bixbyite indium oxide (Ia-3, no. 206), Cr_In, charge state +2, total spin 1/2, In site with CN = 6 (avg. In–O 2.19 Å), point group ≈ C2 / DD-PBE0 on HSE06 geometries / total net spin on chromium atoms 1.15 electrons / total net spin on indium atoms 0.02 electrons / total net spin on oxygen atoms -0.17 electrons